DFT-HSE06 gives the Cl_O-Li_Ga associate in monoclinic Ga2O3 (charge +1, spin 1, on the Ga site with 4 O at a mean 1.84 Å and the O site with 3 Ga at a mean 1.91 Å, about Cs symmetry, nucleus: Cl with 1 Li at 2.24 Å and 2 Ga at 2.35 Å, part of the defect, 3.01 Å from the atom with the most spin) (remark: the isotropic part lacks core polarization; in a test radical the isotropic part was over 25% off the all-electron value) an isotropic ³⁵Cl hyperfine coupling a of 1.64 MHz and an axial ³⁵Cl hyperfine coupling b (A∥ = a + 2b) of 1.79 MHz.
r²SCAN on HSE06 geometries predicts that a substitutional chlorine impurity at the carbon site paired with a substitutional vanadium impurity at the silicon site in 4H-SiC in #186 (4H polytype, charge -1, spin 3/2, on the hexagonal site of C and the hexagonal site of Si, about Cs symmetry, nucleus: Cl with 2 Si at 2.19 to 2.20 Å and 1 V at 2.34 Å, part of the defect, 2.34 Å from the atom with the most spin) (remark: the isotropic part lacks core polarization; in a test radical the isotropic part was over 25% off the all-electron value) has an isotropic ³⁵Cl hyperfine coupling a of 6.53 MHz and an axial ³⁵Cl hyperfine coupling b (A∥ = a + 2b) of 0.88 MHz.